Task: estimate the r2SCAN result for Y3N (space group I4/mmm, #139).
Answer: net magnetic moment 0.0 μB per atom

Task: estimate the r²SCAN+rVV10 result for NiSnSb2S6 (space group P-3m1).
Answer: net magnetic moment 0.0 μB per atom

Task: estimate the r²SCAN+rVV10 result for LaMg3InAs4 (space group P2/m, #10).
Answer: net magnetic moment 0.0 μB per atom

Q: What does r2SCAN give for Ba2MoN2 (space group P6_3/m, #176) (remark: the magnetic order is undecided)?
A: The net magnetic moment is 0.0 μB per atom.

Task: estimate the r2SCAN result for LiBe2BO4 (space group Pmn21).
Answer: net magnetic moment 0.0 μB per atom

Task: estimate the r2SCAN result for PtGaAl (space group Cmce, #64).
Answer: net magnetic moment 0.0 μB per atom

Q: What does PBEsol give for YV6S8 (space group R-3, #148) (remark: the magnetic order is undecided)?
A: The net magnetic moment is 0.1 μB per atom.

Task: estimate the r²SCAN+U result for Mg3VO4 (space group Pm-3m, #221).
Answer: net magnetic moment 0.0 μB per atom

Q: What does r2SCAN give for ordered CuTe0.2S0.8 (space group P1, #1)?
A: The net magnetic moment is 0.0 μB per atom.

Task: estimate the r²SCAN+U+rVV10 result for TiN2O6 (space group P-1, #2).
Answer: net magnetic moment 0.0 μB per atom

Q: What does r²SCAN+rVV10 give for zinc phosphorus trisulfide (Zn2P2S6) (space group C2/m, #12)?
A: The net magnetic moment is 0.0 μB per atom.

Task: estimate the r²SCAN+rVV10 result for ZrTaVO7 (space group P2_1/m, #11).
Answer: net magnetic moment 0.0 μB per atom